Calculated properties

compound, case, functional, remark, ⁷¹Ga quadrupole coupling constant (C_Q) [MHz], EFG asymmetry parameter η
amorphous GaZnO_x (Ga/Zn = 2/1), "Ga atom (neighbours O at 1.79, 1.84, 1.86 and 1.92 Å; nearest metal Ga at 2.86 Å; 3.55 Å from the defect) at an O vacancy (charge +2; the missing O was bonded to 3 Ga; nearest metals Ga at 2.0 Å, Ga at 2.5 Å, Ga at 3.1 Å, Ga at 3.5 Å and Ga at 3.5 Å)", DFT (r2SCAN), "such values missed their lab check; a learned potential made the glass; the sign means little, as η is near 1", -21.0, 0.95